DFT results

| formula | symmetry | case | method | E_ads of intact H₂O with the calculation's own functional [eV] |
|---|---|---|---|---|
| perovskite GdMnO₃(100) surface | - | - | DFT (r2SCAN) | -1.03 |
| perovskite CaTiO₃(001) surface | Pnma, #62 | - | DFT (r2SCAN) | -0.96 |
| CeHfO₄(010) surface | C2/c, #15 | - | DFT (r2SCAN) | -0.99 |
| LuZnGaO₄(100) surface | C2/m, #12 | - | DFT (r2SCAN) | -0.48 |
| corundum-type In₂O₃(0001) surface | R-3c, #167 | - | DFT (r2SCAN) | -0.93 |
| inverse spinel MgGa2O4 | Imma | (001) surface | DFT (r2SCAN) | -1.52 |
| Y₂Ge₂O₇(001) surface | P-1, #2 | - | DFT (r2SCAN) | -1.08 |